Calculations on mobile holes (h⁺) in Ag$_2$CdGeTe$_2$Se$_2$ in C2 with HSE06+SOC yield a Seebeck coefficient (1e+18 cm⁻³ doping, 900 K) of 254 μV K⁻¹, a Seebeck coefficient (1e+19 cm⁻³ doping, 900 K) of 453 μV K⁻¹, a Seebeck coefficient (1e+20 cm⁻³ doping, 900 K) of 274 μV K⁻¹ and a Seebeck coefficient (1e+21 cm⁻³ doping, 900 K) of 127 μV K⁻¹.